Computed values

With DD-RSH-CAM, we obtain for aluminum vanadate (Fd-3m) a calculated band gap of 5.98 eV.

With DFT (LDA), we obtain for TlCdRhBr6 (P312) a calculated band gap of 1.26 eV.

With HISS, we obtain for CuCd2GaS4 (I-4) (in the CuHg2GaS4 lattice) a calculated band gap of 2.44 eV.

With hybrid DFT (HSE06), we obtain for Hf2ZrMoC4 (Pmmm) a calculated band gap of 0.00 eV.

With hybrid DFT (HSE06), we obtain for BaSrCa2O2Te2 (P3m1) a calculated band gap of 2.66 eV.

With hybrid DFT (HSE06), we obtain for Pb2SnSeTe2 (Imm2) a calculated band gap of 0.53 eV.

Calculations on MoN2 (P-6m2) (at 2.5 GPa) with hybrid DFT (HSE06) yield a calculated band gap of 1.28 eV.

With TM, we obtain for face-centered cubic aluminum (applied [001]–[110] shear of +2.25%) a calculated band gap of 0.00 eV. In the lab, unstrained Al (Fm-3m) shows a band gap of 0 eV (a metal, no gap).

With HISS, we obtain for ZrCoZn (Cmcm) (+1.6% strain along the [001] axis, no transverse cell relaxation) a calculated band gap of 0.00 eV.

Calculations on SnSi7 (R3) with HSE12s yield a calculated band gap of 0.00 eV.

Calculations on MoRh2Al (I4/mmm) with HISS yield a calculated band gap of 0.00 eV.

With SCAN, we obtain for SrLaPt2P2 (P-3m1) a calculated band gap of 0.00 eV.

Calculations on GaBNP (P3m1) (external pressure of 2 GPa) with DFT (LDA) yield a calculated band gap of 0.51 eV.

Calculations on Hf6PtAl2 (P-62m) with hybrid DFT (HSE06) yield a calculated band gap of 0.00 eV.

With hybrid DFT (HSE06), we obtain for Ti4GaB2S (P-6m2) a calculated band gap of 0.00 eV.

With DFT (LDA), we obtain for BaSiF (R-3m) (remark: doubtful: the gap is so narrow that the bands may be crossed or inverted) a calculated band gap of 0.06 eV.

Calculations on cotunnite-type zirconia (Pnma) with AM05 yield a calculated band gap of 2.89 eV. Experiment gives ZrO2 (phase not stated) a band gap of 5.8 eV (gate oxide).

With DFT (r2SCAN), we obtain for Ge2SiC (P-4m2) a calculated band gap of 0.00 eV.

Calculations on Mg2Cd2HgTe5 (R3m) (-3.6% biaxial strain in the (0001) plane) with hybrid DFT (HSE06) yield a calculated band gap of 1.34 eV.

Calculations on Na2Pd3Se4 (Fmmm) with DFT (PBEsol) yield a calculated band gap of 0.00 eV.

Calculations on YScInGa (F-43m) with DFT (LDA) yield a calculated band gap of 0.00 eV.

With DFT (PBEsol), we obtain for Cd2SeTe (Pmm2) a calculated band gap of 0.41 eV.

With hybrid DFT (HSE06), we obtain for ZrNbRuN3 (P6322) a calculated band gap of 0.00 eV.

Calculations on FrRb2Ag3As2 (R-3m) with DD-r2SCANH yield a calculated band gap of 2.20 eV.

With DFT (PBEsol), we obtain for RbCrSe2 (I-4m2) a calculated band gap of 0.00 eV.

With hybrid DFT (HSE06), we obtain for K2BaSrI6 (R3) a calculated band gap of 5.09 eV.

Calculations on InAl2As3 (Imm2) (-3.6% biaxial strain in the (001) plane, other dimensions held) with mBJ yield a calculated band gap of 1.81 eV.

With v2-sregTM, we obtain for NbNiPt (C2/c) a calculated band gap of 0.00 eV.

Calculations on cadmium tetraphosphide (P21/c) with HISS yield a calculated band gap of 1.27 eV. When it is measured, the band gap is 1.0 eV (monoclinic).

Calculations on Pt4SiGe3 (Cm) with hybrid DFT (HSE06) yield a calculated band gap of 0.00 eV.

With hybrid DFT (HSE06), we obtain for CuGa2AsS2 (I-4m2) a calculated band gap of 1.14 eV.

Calculations on TaW2MoAs4 (Pmm2) (in the TaW2MoP4 lattice) with HISS yield a calculated band gap of 0.00 eV.